DFT results

crystal, symmetry, theory, remark, formation energy referenced to the C2/m phases of PdSiS4 and PdGeS4 [meV/atom]
triclinic Pd2SiGeS8, "P-1, triclinic", LDA (VWN), doubtful: it includes the strain energy of another functional's geometry, 1.717